compound	symmetry	case	functional	remark	result
Li$_2$MgCoF$_6$	R3	V$_\text{F}^{×}$ defect (site 1 of 2), 40 atoms per supercell	HSE06 hybrid DFT	-	total spin magnetic moment of the cell 11 μB; maximum spin magnetic moment on a single atom 2.731 μB
Ba$_3$NiN$_2$O	P4/mmm	Cl$_\text{O}$ defect, 1 in every 4 substituted	r2SCAN meta-GGA	doubtful: the moment doesn't fit the electron count, so bands are partly filled on this k-mesh	total spin magnetic moment of the cell 7.293 μB; maximum spin magnetic moment on a single atom 1.015 μB
LiCd2GaS4	I-42m	neutral Ga vacancy, 32-atom cell	GGA-PBEsol	doubtful: the moment doesn't fit the electron count, so bands are partly filled on this k-mesh	total spin magnetic moment of the cell 2.295 μB; maximum spin magnetic moment on a single atom 0.269 μB
RbGeVCl6	P312	neutral He interstitial, 27-atom cell	GGA-PBEsol	-	total spin magnetic moment of the cell 6 μB; maximum spin magnetic moment on a single atom 1.862 μB
Ga$_4$Al$_2$P$_3$Sb$_3$	P3m1	Zn$_\text{Ga}$ defect (site 4 of 4), 1 in every 12 substituted	r2SCAN+D3(BJ)	doubtful	total spin magnetic moment of the cell 0.108 μB; maximum spin magnetic moment on a single atom 0.016 μB
CuSiO3	Pmma	Li substituting for Cu, 1 in 8	r2SCAN+rVV10	not the ground state	total spin magnetic moment of the cell 6 μB; maximum spin magnetic moment on a single atom 0.701 μB
NbMoS$_3$Se	Cm	P$_\text{Se}$ defect (next to 3 Mo), 1 in every 6 substituted	HSE12	-	total spin magnetic moment of the cell 3 μB; maximum spin magnetic moment on a single atom 0.427 μB
Al2Te2ClBr	Cm	neutral Cl vacancy, 36-atom cell	PBEsol+SOC	-	total spin magnetic moment of the cell 0.997 μB; maximum spin magnetic moment on a single atom 0.174 μB; maximum on-site orbital magnetic moment (absolute value) 0.008 μB
LiAgAl$_2$Se$_4$	I$\bar{4}$	Ag$_\text{Al}^{×}$ defect (site 1 of 2), 32 atoms per supercell	MS0	-	total spin magnetic moment of the cell 1.999 μB; maximum spin magnetic moment on a single atom 0.241 μB
CsCdN$_3$O$_6$	R3	N$_\text{i}^{×}$ defect, 33 atoms per supercell	optB86b-vdW	-	total spin magnetic moment of the cell 1 μB; maximum spin magnetic moment on a single atom 0.224 μB
HfCrRuAl	F$\bar{4}$3m	Ti$_\text{Cr}$ defect, 1 in every 8 substituted	GAM	-	total spin magnetic moment of the cell 22 μB; maximum spin magnetic moment on a single atom 3.089 μB
RbTlS	R3m	H$_\text{i}^{×}$ defect, 36 atoms per supercell	r2SCAN meta-GGA	-	total spin magnetic moment of the cell 1 μB; maximum spin magnetic moment on a single atom 0.125 μB
MgO2	Pa-3	As substituting for Mg, 1 in 16	GGA-PBEsol	-	total spin magnetic moment of the cell 1 μB
CaLaPTe	R3m	V$_\text{La}^{×}$ defect, 28 atoms per supercell	BEEF-vdW	doubtful: the moment doesn't fit the electron count, so bands are partly filled on this k-mesh	total spin magnetic moment of the cell 2.251 μB; maximum spin magnetic moment on a single atom 0.218 μB
Ba$_2$BiInSe$_5$	Cmc2$_1$	Ti$_\text{Bi}$ defect, 25% Ti-doped	GGA-PBEsol	doubtful: the moment doesn't fit the electron count, so bands are partly filled on this k-mesh	total spin magnetic moment of the cell 0.889 μB; maximum spin magnetic moment on a single atom 0.629 μB
Pb3O4	P42/mbc	P substituting for O (site 1 of 2), 1 in 16	DFT-LDA	-	total spin magnetic moment of the cell 1 μB; maximum spin magnetic moment on a single atom 0.525 μB